r²SCAN run on Ni2Si (Pnma), Ar migration by the interstitial mechanism, at rest Ar takes a site of Si and pushes that atom out, at the highest saddle for diffusion in three dimensions, Ar next to 4 Ni and 2 Si, host Si displaced off the lattice sites finished: shortest Ar-Ni distance = 2.19 Å, shortest Ar-Si distance = 2.43 Å, distance of Ar from the nearest ideal Si site (a vacated one) = 1.50 Å
rev-vdW-DF2 run on bare (111)-oriented Rh, band of the rock of NH2 bonded to two Rh (2 modes per cell) at the reacting site after the step N2H4 → NH2* + NH2* (N2H4 dissociates at its N-N bond), slab model with a cell area of 1.0 nm² (remark: such values missed their lab check in r2SCAN+rVV10; the product may have lower forms) finished: harmonic wavenumber (intensity-weighted mean) = 634 cm-1